At the r²SCAN level, the (10-14) PbSrS2 surface (R-3m) shows a surface formation energy of 0.34 J/m².
At the r²SCAN level, NbF4 (I4/mmm) shows a computed band gap E_g of 1.04 eV.
At the RPBE level, Be5Co3 (Im-3m) shows a H adsorption energy (RPBE) of -0.70 eV and an energy of adsorption of OH (GGA-RPBE) of -0.95 eV.
According to r²SCAN, Nb2WMo (Immm) has a volume of 16.7 Å³ per atom.
According to r²SCAN, Ru2SrGe2B (P4/mmm) has a volume of 16.5 Å³ per atom.
According to r²SCAN, Cs2UO4 (I4/mmm) has a bulk modulus B_0 of 47 GPa.
At the a search for surface states (r²SCAN) level, GaAl3N4 (Pm) (remark: may differ on a face or cut of like energy) shows a computed extension of empty surface states into the gap from the conduction band edge of 0.89 eV, a computed in-gap extent of occupied surface states above the bulk VBM of 0.33 eV and a computed energy range of the band gap covered by surface states of 1.22 eV.
At the r²SCAN level, the (10-11) surface of CeGa2 (P6/mmm) shows a r2SCAN-calculated energy of nondissociative adsorption of H2 of -0.18 eV.
At the r²SCAN+U level, MnSb2O4 (P42/mbc) shows a bulk modulus B_0 of 47 GPa.
According to r²SCAN+U, scaled to measurement, MgGeTeO6 (P-31c) has a Mn²⁺ luminescence energy from r2SCAN+U of 2.04 eV.
According to r²SCAN, Ir2Y6O (P21/c) has a density of 7.31 g cm⁻³, an E_compound − E_competing phases of 28 meV/atom, an energy of cohesion of 5.87 eV per atom and a N(E_F) of 0.76 per eV per atom.
At the r²SCAN level, MgCs2Br4 (Pnma) shows a density of 3.59 g cm⁻³, an E_compound − E_competing phases of 6 meV/atom and an energy of cohesion of 3.13 eV per atom.
At the r²SCAN level, the (10-10) GaLuO3 surface (P63/mmc) shows an ionization energy of 5.88 eV.
According to r²SCAN+rVV10, Sc4CS2 (Cmmm) has a computed band gap E_g of 0.00 eV.
According to a search for hops corrected in HSE06 (with a learned potential, which alone relaxed some or all structures), HfMgN2 (I41/amd) has a lowest barrier to long-range interstitial Cu migration with the HSE06 hybrid functional of 0.829 eV.
According to r²SCAN+rVV10, SnTb2S5 (Pbam) has a modulus of elasticity in shear of 51 GPa and a Young's modulus E of 128 GPa.
At the HSE06 level, GaBe2CuTe4 (I-42m) shows a computed minimum direct band gap of 2.33 eV and a computed energy gap including spin-orbit interaction of 1.36 eV.
According to r²SCAN+rVV10, V3WSb4O20 (P2) has a magnetic moment of 0.00 μB/atom.
According to band alignment in G0W0 (on r²SCAN's bands), the (100) Al2Ge2O7 surface (P21/c) has a quasiparticle ionisation energy (IE) from G_0W_0 of 10.83 eV and a depth of the G0W0 conduction band minimum below the vacuum level at the most stable surface of 4.07 eV.
At the r²SCAN level, Sn7GeO16 (Immm) shows a volume of 11.7 Å³ per atom.
According to RPBE, Ta5TiC6 (C2/m) has an O adsorption energy (RPBE) of -0.302 eV.
According to r²SCAN, VZrCrTe4 (Cm) has a formation energy of -0.71 eV per atom.
According to the study of a defect (r²SCAN, against HSE06's band edges), Ga incorporated on the Si sublattice in HgMgSi2As4 (I-4) has a mid-gap defect formation energy in the most favourable chemical-potential limit of 0.39 eV and a defect formation energy E_f (most stable site, E_F at mid-gap, growth conditions favoring the defect) of 0.38 eV.
According to r²SCAN, Ga2Co5Fe (I4/mmm) has a volume of 11.6 Å³ per atom.
According to r²SCAN+rVV10, SnCu2Tl2S4 (Fmm2) has a magnetic moment of 0.00 μB/atom.
At the r²SCAN level, GdAl2Ge2 (P-3m1) (remark: the magnetic order is undecided) shows a magnetic moment of 1.43 μB/atom.
According to HSE06, Y3In5O12 (Ia-3d) has a computed band gap E_g of 3.51 eV.
At the HSE06 level, In4Se3S (P63mc) shows a computed minimum direct band gap of 1.28 eV and a computed energy gap including spin-orbit interaction of 1.25 eV.
According to r²SCAN, Cs3RbEu4Mo8O32 (C2) (remark: the magnetic order is undecided) has a magnetic moment of 0.50 μB/atom.
At the derived from a search for surface states (r²SCAN+rVV10) level, CdAl4Sb4S (R3m) (remark: may differ on a face or cut of like energy) shows a semi-local surface gap normalised to the bulk value, E_g,surf/E_g,bulk of 100 %.
According to r²SCAN, the (100) TiHf2Si2 surface (P4/mbm) has a work function φ of 3.77 eV.
According to r²SCAN, CdNiZr (P-62m) has a modulus of elasticity in shear of 40 GPa and a Young's modulus E of 108 GPa.